First-principles data

tetragonal Li2RaGeSe4 (I-42m), -0.8% (001) biaxial strain by r2SCAN+D3(BJ)-ATM -> energy relative to the unstrained cell 0.733 meV/atom, mean in-plane stress, positive in tension -0.555 GPa
ScCuPtSn (F-43m) by rev-vdW-DF2 -> volume 17.5 Å³ per atom
rhombohedral ordered Ga0.5Al0.5O (R-3m) by DFT-r2SCAN -> density of states within about 0.2 eV of the Fermi level 0.008 states/eV per atom
orthorhombic aluminum arsenate (AlAsO4) (Cmcm) by evGW0@r2SCAN -> theoretical band gap 6.45 eV
monoclinic SrLaO4 (Cm), +0.75% (100) biaxial strain by DFT-PBEsol (remark: doubtful: the average over energy may be far from the value at the Fermi level itself, and can even change the other way) -> density of states within about 0.2 eV of the Fermi level 1.109 states/eV per atom
cubic PdAgZn2 (Fm-3m) by DFT-r2SCAN -> resistivity at 300 K 6.0 μΩ cm
orthorhombic LuCoC2 (Amm2), shear strain of +1.5% between the [001] and [010] directions by DFT-r2SCAN (remark: doubtful: the differences between the cells may be largely numerical noise or rounding; without LO-TO splitting) -> top optical phonon 1331 cm⁻¹
orthorhombic Hf3Ni2IrCu3Al3 (Imm2) by r2SCAN+rVV10 -> energy of formation -0.57 eV per atom
tetragonal ordered Si0.125Ge0.875 (P-4m2), uniaxial strain ε = -1% along [110] by GFN1-xTB (tight binding) (remark: without LO-TO splitting) -> top optical phonon 313 cm⁻¹
orthorhombic MgSc3O (Pmmm) by DFT-HSE06 -> volume 18.6 Å³ per atom
monoclinic Ba2AgAuO4 (C2/m), shear strain of +3.38% between the [100] and [001] directions by DFT-HSE06 -> mean distance to the nearest neighbour 2.172 Å, shortest distance from Ba to its first shell of neighbours 2.671 Å, longest distance from Ba to its first shell of neighbours 2.755 Å
orthorhombic Pt2CuIn (Pmmm) by LAK -> energy of formation -0.42 eV per atom